{"formula": "UCrC2", "sg": "Pnma", "xc": "HSE12", "DOS near E_F (about ±0.4 eV) [states/eV per atom]": 0.334}
{"formula": "ordered In0.5Al0.5Se", "sg": "P-1", "xc": "HISS", "computed minimum vertical band gap [eV]": 1.480}
{"formula": "Ba2Sr2Zn", "sg": "I4/mmm", "case": "Ca substituting for Ba, 10% Ca", "xc": "r2SCAN", "a-axis length [Å]": 4.152, "unit-cell parameter c [Å]": 27.76, "average distance from the dopant site to its 13 nearest neighbors [Å]": 3.964, "lattice volume change on a per-atom basis [%]": -2.099}
{"formula": "HfZrC", "sg": "P3m1", "case": "neutral Zr vacancy, 27-atom cell", "xc": "HSE06", "DOS near E_F (about ±0.4 eV) [states/eV per atom]": 0.499}
{"formula": "HfAuIn", "sg": "P-6m2", "xc": "r2SCAN", "a-axis length [Å]": 4.684, "unit-cell parameter c [Å]": 3.150, "crystallographic density D_x [g/cm^3]": 13.61, "nearest-neighbor distance averaged over all atoms [Å]": 2.846, "min. internuclear distance [Å]": 2.704}
{"formula": "(11-20)-oriented Ga4AlAs3Sb2 surface", "sg": "R3m", "case": "d_slab = 8.3 Å", "xc": "HSE06", "electron affinity [eV]": 3.75}
{"formula": "ScCuOS", "sg": "R-3m", "case": "substitutional chlorine on the oxygen site (Cl_O), 1 out of 8", "xc": "r2SCAN", "a-axis length [Å]": 3.688, "unit-cell parameter c [Å]": 28.89, "average distance from the dopant site to its 4 nearest neighbors [Å]": 2.503, "lattice volume change on a per-atom basis [%]": 4.253}
{"formula": "MgAu14Al", "sg": "P4/mmm", "xc": "r2SCAN", "DOS near E_F (about ±0.4 eV) [states/eV per atom]": 0.306}
{"formula": "TaNb6C3N4", "sg": "Cm", "case": "neutral Nb vacancy (site 4 of 6), 42-atom cell, from the pure elements", "xc": "PBEsol", "energy of formation [eV]": 4.71}
{"formula": "V12CuGe3", "sg": "Pmmm", "xc": "SOGGA11", "DOS near E_F (about ±0.4 eV) [states/eV per atom]": 1.310}
{"formula": "TaNb5C3Se6", "sg": "Cm", "xc": "r2SCAN+D3(BJ)", "average volume per atom [Å3/atom]": 17.3}
{"formula": "SrZnO2", "sg": "R-3m", "case": "(11-20) surface, 3.8 Å film", "xc": "vdW-DF-cx", "electron affinity [eV]": 1.64}
{"formula": "Nb2WMo6", "sg": "C2/m", "xc": "PBEsol", "DOS near E_F (about ±0.2 eV) [states/eV per atom]": 0.524}
{"formula": "HfZr2N", "sg": "Immm", "xc": "MACE-MPA-0 (machine-learned potential)", "ΔH_f [eV/atom]": -0.93}
{"formula": "Hf4Zr3N7", "sg": "C2/m", "case": "neutral hafnium-site vacancy (V_Hf) (site 2 of 2), supercell size: 42 atoms", "xc": "r2SCAN", "DOS near E_F (about ±0.4 eV) [states/eV per atom]": 0.270}
{"formula": "L12 PdCu3", "sg": "Pm-3m", "case": "(311) surface, 5.5 Å film", "xc": "HISS", "remark": "doubtful", "DOS near E_F (about ±0.2 eV) [states/eV per atom]": 0.211}
{"formula": "Bi3Sb3S4Te5", "sg": "P1", "case": "ultrathin sheet, layer number N = 1", "xc": "sX-LDA", "computed minimum vertical band gap [eV]": 1.234}
{"formula": "Ba2Sr4Bi3O2", "sg": "I4/mmm", "case": "(101) surface, 9.9 Å film", "xc": "PBEsol", "nearest-neighbor distance averaged over all atoms [Å]": 2.750, "slab thickness d between the centres of the outermost atoms [Å]": 9.011, "min. internuclear distance [Å]": 2.432}
{"formula": "ordered Hf0.375Zr0.625N", "sg": "R-3m", "xc": "PBEsol", "DOS near E_F (about ±0.4 eV) [states/eV per atom]": 0.316}
{"formula": "In8N3Sb5", "sg": "Cm", "case": "neutral indium-site vacancy (V_In) (site 1 of 8), supercell size: 48 atoms, reference: pure elements", "xc": "r2SCAN+SOC", "remark": "doubtful: it includes the strain energy of another functional's geometry", "energy of formation [eV]": 0.90}
{"formula": "A15 Cr3Rh", "case": "substitutional iron on the rhodium site (Fe_Rh), 1 out of 8", "xc": "r2SCAN", "remark": "doubtful", "a-axis length [Å]": 4.782, "average distance from the dopant site to its 12 nearest neighbors [Å]": 2.749, "lattice volume change on a per-atom basis [%]": 12.84}
{"formula": "(100)-oriented Cs2VOF5 surface", "sg": "I4mm", "case": "d_slab = 6.2 Å", "xc": "HSE06", "computed band gap E_g [eV]": 4.98}
{"formula": "(110)-oriented MoRu2Al surface", "sg": "P4/mmm", "case": "d_slab = 6.3 Å", "xc": "HSE06", "computed band gap E_g [eV]": 0.00}
{"formula": "Pb3CdSeTe3", "sg": "Amm2", "xc": "r2SCAN", "a-axis length [Å]": 4.438, "unit-cell parameter b [Å]": 8.904, "unit-cell parameter c [Å]": 13.06}